| formula | space group | theory | remark | AlB2P2Sb–AlB2As2Sb mixing energy (P3m1 endmembers as reference) [meV/atom] |
|---|---|---|---|---|
| Al2B4As3PSb2 | Cm | revTPSS | doubtful: it includes the strain energy of another functional's geometry | -22.73 |